Computed values

amorphous HfO2 with 6.7 OH per nm², O atom (bonded to H and C, and to Hf of the surface; donating an H bond to O) of intact adsorbed MeOH, coverage 0.84 per nm² / r2SCAN+rVV10 (remark: one small patch, and a learned potential made the glass) / interatomic distance between bonded O and H atoms 1.00 Å / interatomic distance between bonded O and C atoms 1.43 Å / bond length between adsorbate O and surface Hf 2.29 Å / d(H···O) of the donated H-bond 1.69 Å / height above the topmost non-hydrogen atom of the adsorbate-free surface -0.9 Å
(101) surface of α-cristobalite SiO2 with a single-silanol density of 4.9 nm⁻², surface O atom (bonded to H and Si, and to Zr of the adsorbate; level with the adsorbate-free surface's top heavy atom) beside reacted Zr(NMe2)4 (turned into C8H26N4Zr (with H2 from the slab, on O)), coverage 0.61 × 10¹⁴ cm⁻² / r2SCAN+rVV10 (remark: other products may be lower) / interatomic distance between bonded O and H atoms 0.96 Å / interatomic distance between bonded O and Si atoms 1.66 Å / bond length between surface O and adsorbate Zr 2.56 Å
clean (0001)-oriented α-Al2O3 surface, O atom (bonded to H and C) of intact adsorbed EtCOOH, coverage 0.73 × 10¹⁴ cm⁻² / r2SCAN+rVV10 (remark: at best metastable, as a reacted form is lower) / interatomic distance between bonded O and H atoms 0.97 Å / interatomic distance between bonded O and C atoms 1.32 Å / height above the topmost non-hydrogen atom of the adsorbate-free surface 4.3 Å
bare Cu(111) slab, O atom (bonded to H and C) of intact adsorbed EtCOOH, coverage 1.14 × 10¹⁴ cm⁻² / r2SCAN+rVV10 / interatomic distance between bonded O and H atoms 0.99 Å / interatomic distance between bonded O and C atoms 1.32 Å / height above the topmost non-hydrogen atom of the adsorbate-free surface 3.0 Å
amorphous InGaZnO4 with 6.9 OH per nm², O atom (in C2H6GaO; bonded to H and Ga, and to Ga of the surface) of the adsorbed product of the step O-GaEt2* + H2O → O-GaEt(OH)* + C2H6 (earlier: GaEt3 binds at O-H and loses Et as C2H6), coverage 0.86 per nm² / r2SCAN+rVV10 (remark: one small patch, and a learned potential made the glass; the surface is metastable, as it has a lower form; the product may have lower forms) / interatomic distance between bonded O and H atoms 0.96 Å / interatomic distance between bonded O and Ga atoms 1.98 Å / bond length between adsorbate O and surface Ga 1.91 Å / height above the topmost non-hydrogen atom of the adsorbate-free surface 0.6 Å
Si(111) surface with each topmost Si atom capped by one CH3, O atom (in H2O, which has no bond to the surface; bonded to 2 H) of reacted H2O2 (split into H2O (with no bond to the surface) and O (on Si)), coverage 0.87 × 10¹⁴ cm⁻² / r2SCAN+rVV10 (remark: other products may be lower) / interatomic distance between bonded O and H atoms 0.96 Å / height above the topmost non-hydrogen atom of the adsorbate-free surface 2.7 Å
distorted form of the adsorbate-free c-TaN(100) surface, O atom (bonded to H and C, and to Ta of the surface) of intact adsorbed MeOH, coverage 0.65 × 10¹⁴ cm⁻² / r2SCAN+rVV10 (remark: the thin slab distorts; the surface is metastable, as it has a lower form) / interatomic distance between bonded O and H atoms 0.98 Å / interatomic distance between bonded O and C atoms 1.44 Å / bond length between adsorbate O and surface Ta 2.23 Å / height above the topmost non-hydrogen atom of the adsorbate-free surface 1.6 Å
bare W(110) slab, O atom (in C2H4O; bonded to H and C, and to W of the surface) of reacted acetic acid (split into C2H4O (on W) and O (on W)), coverage 0.88 × 10¹⁴ cm⁻² / r2SCAN+rVV10 (remark: other products may be lower) / interatomic distance between bonded O and H atoms 0.97 Å / interatomic distance between bonded O and C atoms 1.50 Å / bond length between adsorbate O and surface W 2.16 Å / height above the topmost non-hydrogen atom of the adsorbate-free surface 2.2 Å